First-principles data

## bare W(110) versus β-Si3N4(0001) with 6.0 OH and 6.0 NH per nm², initial uptake of tetrakis(dimethylamido)hafnium after the inhibitor (dimethylamino)trimethylsilane (100 Pa; a layer with a one-molecule gap in each cell wherever it stays), precursor at 10 Pa
transition-state theory on r2SCAN+rVV10 (no better than guessing on published processes) results
remark: this method missed its lab check on sticking probabilities; first steps on ideal surfaces, not a film's selectivity; the slab has a lower form; this approach missed its lab check on selectivity; uptake on W(110) may be too high; uptake on hydroxylated Si3N4 is rough
log₁₀(r(W(110))/r(hydroxylated Si3N4)), T = 150 °C: 0.0
log₁₀(r(W(110))/r(hydroxylated Si3N4)), T = 250 °C: 0.0
log₁₀(r(W(110))/r(hydroxylated Si3N4)), T = 350 °C: 0.0